First-principles data

Q: What does PBEsol on r2SCAN geometries give for Pd diffusion via vacancies in IrAl (Pm3̄m, #221) (on Ir's site, paired with a vacancy of Ir) (remark: the same calculation in r2SCAN missed its lab check; an upper bound)?
A: The activation energy for diffusion with a frozen-in vacancy concentration is 4.71 eV.

Q: What does PBEsol on r2SCAN geometries give for Ni diffusion via vacancies in Ru₂Al₃ (I4/mmm, #139) (on Al's site, paired with a vacancy of Al) (remark: the same calculation in r2SCAN missed its lab check; an upper bound)?
A: The activation energy for diffusion with a frozen-in vacancy concentration is 0.77 eV.

Task: estimate the optB86b-vdW on r2SCAN geometries result for Y diffusion via vacancies in RhAl (Pm3̄m, #221) (on Rh's site, paired with a vacancy of Rh) (remark: the same calculation in r2SCAN missed its lab check; may not be converged with the cell's size; an upper bound).
Answer: activation energy for diffusion with a frozen-in vacancy concentration 3.16 eV

Task: estimate the RPBE on r2SCAN geometries result for Ta diffusion via vacancies in AuAl₂ (Fm3̄m, #225) (on Al's site, paired with a vacancy of Al) (remark: the same calculation in r2SCAN missed its lab check).
Answer: activation energy for diffusion with a frozen-in vacancy concentration 1.03 eV

Task: estimate the optB86b-vdW on r2SCAN geometries result for Hf diffusion via vacancies in Ni₂Al₃ (P3̄m1, #164) (on Al's site, paired with a vacancy of Al) (remark: the same calculation in r2SCAN missed its lab check; an upper bound).
Answer: activation energy for diffusion with a frozen-in vacancy concentration 0.44 eV

Q: What does r²SCAN give for vacancy-assisted diffusion of substitutional Hf on Ti sites in Ti₂CN (I4₁/amd, #141) (an ordered alloy) (remark: this method missed its lab check)?
A: The activation energy for diffusion with a frozen-in vacancy concentration is 4.52 eV.

Q: What does RPBE on r2SCAN geometries give for Y migration by the vacancy mechanism in TiAl3 (I4/mmm) (on Al's site, paired with a vacancy of Al) (remark: the same calculation in r2SCAN missed its lab check)?
A: The activation energy for diffusion with a frozen-in vacancy concentration is 0.99 eV.

Task: estimate the RPBE on r2SCAN geometries result for Ti diffusion via vacancies in VN (P6̄m2, #187) (on V's site, paired with a vacancy of V) (remark: the same calculation in r2SCAN missed its lab check).
Answer: activation energy for diffusion with a frozen-in vacancy concentration 2.12 eV

Task: estimate the r²SCAN result for Ir diffusion via vacancies in WC (P6̄m2, #187) (on C's site, paired with a vacancy of C) (remark: this method missed its lab check).
Answer: activation energy for diffusion with a frozen-in vacancy concentration 2.79 eV

Q: What does r²SCAN give for vacancy-assisted diffusion of substitutional Si on N sites in TiTaN₂ (I4₁/amd, #141) (an ordered alloy) (remark: this method missed its lab check)?
A: The activation energy for diffusion with a frozen-in vacancy concentration is 2.30 eV.

Task: estimate the optB86b-vdW on r2SCAN geometries result for Ga diffusion via vacancies in Ti₂N (P4₂/mnm, #136) (on Ti's site, paired with a vacancy of Ti) (remark: the same calculation in r2SCAN missed its lab check).
Answer: activation energy for diffusion with a frozen-in vacancy concentration 1.80 eV

Q: What does PBEsol on r2SCAN geometries give for Be diffusion via vacancies in V₂N (P3̄1m, #162) (on V's site, paired with a vacancy of V) (remark: the same calculation in r2SCAN missed its lab check; a structure wasn't relaxed in its final electronic state)?
A: The activation energy for diffusion with a frozen-in vacancy concentration is 2.20 eV.